## low-density a-InGaZnO₄ (ρ = 5.53 g/cm³), O atom (bonded to 2 Ga and 1 Zn at 1.79 to 2.07 Å), defect-free quenched configuration #5
r2SCAN meta-GGA results
remark: such values missed their lab check; a learned potential made the glass
C_Q (e²qQ/h) of ¹⁷O: 5.28 MHz
EFG asymmetry parameter η: 0.42